## interstitial H near the interface of amorphous Al2O3 on bixbyite In2O3(001), 1.2 Å into the amorphous Al2O3 from interface 1, bonded to 1 O at charge +1, bonded to 2 In at charge -1
TASK results
remark: one site in one model; one charge is only metastable; the same calculation in HSE06 missed its lab check
ε(+1/0) above E_V of bixbyite In2O3: 5.30 eV